Computed values

Sn$_{2}$Nb [I4/mcm], slab: large by RPBE (remark: −0.07 eV on another face) -> RPBE adsorption energy of H -0.66 eV
GaInPtYb [Pnma], (001) facet by RPBE -> RPBE adsorption energy of H -0.15 eV
fcc ruthenium monohydride, (100) facet by RPBE -> RPBE adsorption energy of H -0.17 eV
Pt$_{23}$Ti$_{3}$Mg$_{2}$ [Pmmm], (117) facet, slab: large by RPBE -> RPBE adsorption energy of H -0.53 eV, OH adsorption energy using the revised PBE functional of Hammer, Hansen and Nørskov -0.56 eV, RPBE adsorption energy of H relative to that of OH 0.03 eV
Ru$_{3}$Zr$_{2}$Tb [P4/mmm], (001) facet by RPBE -> RPBE adsorption energy of H -0.76 eV, OH adsorption energy using the revised PBE functional of Hammer, Hansen and Nørskov -1.47 eV, RPBE adsorption energy of H relative to that of OH 0.71 eV
RuRh$_{6}$Te$_{8}$ [P$\bar{3}$m1], (10$\bar{1}$0) facet by RPBE -> RPBE adsorption energy of H -0.12 eV
Y2CoSiI2 [R3m], (0001) surface by RPBE -> RPBE adsorption energy of H 0.27 eV
Ti4RuO2 [I4/mmm], (001) surface, slab: large by RPBE -> RPBE adsorption energy of H 0.31 eV